DFT results

Within r2SCAN, the Zn_Co defect in Y2CoPtC (P4/mmm, #123) (site fraction 1/6) is found to have a lattice constant a of 4.956 Å, a lattice constant c of 3.600 Å, a mean distance from the doped site to its 2 nearest neighbours of 1.886 Å and a change in volume per atom of 1.024 %.